TlNiF6 in R-3 by PET-OMat-S (machine-learned potential) => bulk elastic modulus 31 GPa
Cd6S3Se2Te in P-4m2 by Stillinger-Weber (force field) => bulk elastic modulus 55 GPa
La3InS in Pm-3m by GGA-PBEsol => bulk elastic modulus 57 GPa
LaCoCu2 in R3m by PET-OMat-S (machine-learned potential) => bulk elastic modulus 76 GPa
ZrNiCuAl in P63mc by GGA-PBEsol => bulk elastic modulus 151 GPa
K3GaP2O8 in C2/m by GGA-PBEsol => bulk elastic modulus 74 GPa
PtGeSi in P4/nmm by GGA-PBEsol => bulk elastic modulus 143 GPa
CoNi4Al5 in P4/mmm by EAM (force field) => bulk elastic modulus 107 GPa
MoRhNi in P63/mmc by PET-OMat-S (machine-learned potential) => bulk elastic modulus 240 GPa
BeGeN2 in I-42d by GGA-PBEsol => bulk elastic modulus 202 GPa
CoNi2Zn3 in P4/mmm by PET-OMat-S (machine-learned potential) => bulk elastic modulus 151 GPa
ScAsO4 in Cmmm by PET-OMAD-S (machine-learned potential) => bulk elastic modulus 188 GPa
quartz (silicon(IV) oxide) in P3221 by GGA-PBEsol => bulk elastic modulus 30 GPa; vs experiment: bulk modulus = 39 GPa (α-quartz)
HfTa2C2 in Immm by HSE => bulk elastic modulus 231 GPa
SnPb in P4/mmm by GGA-PBEsol => bulk elastic modulus 52 GPa
VRuAs in F-43m by r²SCAN => bulk elastic modulus 198 GPa
ordered HgS0.5Se0.25Te0.25 in Amm2 by Stillinger-Weber (force field) => bulk elastic modulus 56 GPa
In2Ga2N3As in Pmm2 by HSE => bulk elastic modulus 127 GPa
ordered NbW0.25Mo0.75 in P4/mmm by GGA-PBEsol => bulk elastic modulus 237 GPa
Pd5Au in P4/mmm by PET-OMat-S (machine-learned potential) => bulk elastic modulus 157 GPa
CaO3 in Aea2 by GGA-PBEsol => bulk elastic modulus 78 GPa
NaSr2AcTeSe3 in Pm by MACE-MPA-0 (machine-learned potential) => bulk elastic modulus 36 GPa
Pb7ZnTe8 in Pmmm by PET-OMAD-S (machine-learned potential) (remark: doubtful: the cell is unstable against strain in DFT) => bulk elastic modulus 42 GPa
YScAl2N4 in R3m by GGA-PBEsol => bulk elastic modulus 212 GPa